DFT results

| formula | system | theory | Se-C distance (center to ligand) [Å] | Se-N distance [Å] | C-Se-N angle [degrees] |
|---|---|---|---|---|---|
| gaseous SeMe(NHMe) | name: methyl(methylamido)selenium | ωB97X-D3(BJ) | 1.945 | 1.830 | 102 |